Calculated properties

We ran vdW-DF2 on hexagonal perovskite barium nickel trioxide (remark: doubtful: it includes the strain energy of another functional's geometry) and found that its heat of formation is -2.0 eV per atom. When barium zirconium oxide (BaZrO₃) [No. 140] is calculated with DFT (PBEsol), the heat of formation is -3.4 eV per atom. In the lab, BaZrO3 (cubic, Pm-3m) shows a formation enthalpy of -1769 kJ/mol (298 K).